Calculated properties

PET-OMAD-S (machine-learned potential) run on Pb₅Se₄Te in C2/m, No. 12 finished: energy of formation = -0.49 eV/atom
HSE06+D3(BJ) run on SbSF in Pnma, No. 62 finished: energy of formation = -1.20 eV/atom
r2SCAN+D3(BJ) run on KNaLiVSe₄ in I4̄, No. 82 finished: energy of formation = -1.12 eV/atom
DFT (r2SCAN) run on Mg₂Zn₂SnSiO₈ in C2/m, No. 12 finished: energy of formation = -2.32 eV/atom
hybrid DFT (HSE06) run on SrAgIn₂Sn in I4mm, No. 107 (remark: doubtful: it includes the strain energy of another functional's geometry) finished: energy of formation = -0.40 eV/atom
DFT (r2SCAN) run on Cd₃SSe₂ in Cc, No. 9 finished: energy of formation = -0.78 eV/atom
hybrid DFT (HSE06) run on In₅As₂Sb₃ in R3̄m, No. 166 finished: energy of formation = -0.03 eV/atom
DFT (LDA) run on Sc₂RhSn in P4/mmm, No. 123 (remark: doubtful: it includes the strain energy of another functional's geometry) finished: energy of formation = -0.83 eV/atom
r2SCAN+rVV10 run on TiPt3S6Te2 in P3m1 (remark: doubtful: it includes the strain energy of another functional's geometry) finished: energy of formation = -0.29 eV/atom
DFT (r2SCAN) run on Cs₂CaCd₂Te₄ in C2/m, No. 12 finished: energy of formation = -1.18 eV/atom
DFT-PBEsol run on Ti₄NiCu in P4/mmm, No. 123 finished: energy of formation = -0.22 eV/atom
hybrid DFT (HSE06) run on BaPtAl₃ in I4mm, No. 107 finished: energy of formation = -0.67 eV/atom
RPA@r2SCAN run on NbPdAl in I4mm finished: energy of formation = -0.60 eV/atom
hybrid DFT (HSE06) run on Ge₂Si in P6̄2m, No. 189 (remark: doubtful: it includes the strain energy of another functional's geometry) finished: energy of formation = 0.54 eV/atom
DFT (r2SCAN) run on Mg₃ZnSi₄O₁₂ in C2, No. 5 finished: energy of formation = -2.86 eV/atom
PET-MAD-S 1.6 (machine-learned potential) run on Ba₆Cu₂AuBi₃ in Immm, No. 71 finished: energy of formation = -0.76 eV/atom
vdW-DF3-opt1 run on Zr₄GaN₂S in P6̄m2, No. 187 finished: energy of formation = -1.62 eV/atom
DFT-PBEsol run on Li₂Si in R3̄m, No. 166 finished: energy of formation = -0.22 eV/atom
DFT-PBEsol run on Hf₂SSeTe₂ in Imm2, No. 44 finished: energy of formation = -0.93 eV/atom
r2SCAN+rVV10 run on FeGa₂Al₆ in P6̄2m, No. 189 (remark: doubtful: it includes the strain energy of another functional's geometry) finished: energy of formation = -0.06 eV/atom
DFT-PBEsol run on Rb₂AuF in R3̄m, No. 166 finished: energy of formation = -1.31 eV/atom
MACE-MPA-0 (machine-learned potential) run on MgLa2ZrO6 in C2/m finished: energy of formation = -3.43 eV/atom
PET-MAD-S 1.6 (machine-learned potential) run on Ge7S2SeTe4 in R3m finished: energy of formation = -0.07 eV/atom
PET-OMAD-S (machine-learned potential) run on PbGe₇ in I4̄2m, No. 121 finished: energy of formation = 0.09 eV/atom
SevenNet-l3i5+D3(BJ) (machine-learned potential) run on Sc₃H₂FBr₃I₃ in Cm, No. 8 finished: energy of formation = -1.70 eV/atom
vdW-DF-cx run on In₂GeTe in I4̄2d, No. 122 finished: energy of formation = -0.11 eV/atom
DFT (r2SCAN) run on Sr2HfO3F2 in P4/nmm finished: energy of formation = -3.76 eV/atom
SevenNet-0 (machine-learned potential) run on MgY2O4 in Cmce finished: energy of formation = -3.19 eV/atom
AM05 run on HfTaNi₆ in P6̄m2, No. 187 finished: energy of formation = -0.46 eV/atom
rev-vdW-DF2 run on AgLaY in Cmcm, No. 63 (remark: doubtful: it includes the strain energy of another functional's geometry) finished: energy of formation = -0.19 eV/atom
DFT (r2SCAN) run on Ti2O in P42/mnm finished: energy of formation = -1.94 eV/atom
OFR2 run on Ti₂InN in R3m, No. 160 finished: energy of formation = -1.21 eV/atom